1. cubic Co$_{3}$NiSi$_{8}$ (Pm$\bar{3}$m, No. 221), In substitutional on Si, substitution level 1/16: PBEsol density of states N(E) averaged over approximately E$_{F}$ ± 0.4 eV 0.315 states/eV per atom
2. Ti2GeSi3 (C222): r2SCAN density of states N(E) averaged over approximately E$_{F}$ ± 0.4 eV 0.334 states/eV per atom
3. hexagonal MoN$_{2}$Ti (P6$_{3}$/mmc, No. 194), neutral Ti-on-Mo antisite, 32-atom supercell: PBE density of states N(E) averaged over approximately E$_{F}$ ± 0.4 eV 0.555 states/eV per atom
4. HfZr4CN4 (R3m), P substituting for N (site 4 of 4), 8.33% P: PBEsol density of states N(E) averaged over approximately E$_{F}$ ± 0.4 eV 0.299 states/eV per atom